Computed values

Within LAK with a full core hole on r²SCAN geometries, an O atom (neighbours In at 2.06 Å (which has 6 O), In at 2.09 Å (5 O), In at 2.13 Å (6 O)) in melt-quenched amorphous InGaZnO₄ (quench rate 3 K/ps) (pristine, quenched model 4, 1 eV broadening, energies calibrated against the measured ZnO peak) (remark: such values missed their lab check; a learned potential made the glass) is found to have an oxygen K-edge photoabsorption onset (defined by σ reaching 0.25 Mb) of 531.23 eV, an O K-edge XAS centroid (528–548 eV) of 538.39 eV, an E_peak (O K-edge XAS, peak 1 of 3) of 533.0 eV, a hν at the 2nd of 3 O K-edge absorption maxima of 537.5 eV and an O K-edge XANES peak position (peak 3 of 3) of 541.9 eV. Within r²SCAN with half a core hole, an O atom (neighbours Ga at 1.90 Å (which has 5 O), Ga at 1.93 Å (5 O), Zn at 1.95 Å (4 O), In at 2.28 Å (6 O)) in In-Ga-Zn oxide (amorphous, 4:2:3 metal atomic ratio) (pristine, quenched model 1, 1 eV broadening, energies calibrated against the measured ZnO peak) (remark: such values missed their lab check; a learned potential made the glass) is found to have an oxygen K-edge photoabsorption onset (defined by σ reaching 0.25 Mb) of 532.88 eV, an O K-edge XAS centroid (528–548 eV) of 539.19 eV, an E_peak (O K-edge XAS, peak 1 of 2) of 534.9 eV and a hν at the 2nd of 2 O K-edge absorption maxima of 539.1 eV.